With ωB97M-V/SMD//B3LYP-D4, we obtain for the first transition state in the aqueous cleavage of the Zn-O bond of Zn(OH)(H2O)2-OZn(OH)(H2O)2 (a cluster model of an oxide of In, Ga, Zn or Sn, such as IGZO or ITO) by H2SO4 (3 further explicit waters, etchant at 1 mol/L, its parts already together, a path on which the metal first binds the new group; at this point: Zn-O forms) a forming-bond Zn–O Wiberg index of 0.04.
With ωB97M-V/SMD//B3LYP-D4, we obtain for the intermediate in the aqueous cleavage of the Zn-O bond of Zn(OH)(H2O)2-OZn(OH)(H2O)2 (a cluster model of an oxide of In, Ga, Zn or Sn, such as IGZO or ITO) by HCl (3 further explicit waters, etchant at 1 mol/L, its parts already together, a path on which the metal first binds the new group; at this point: with the bond whole and a new group other than water on the metal) a Wiberg bond index of the Zn–O bond to the leaving group of 0.14.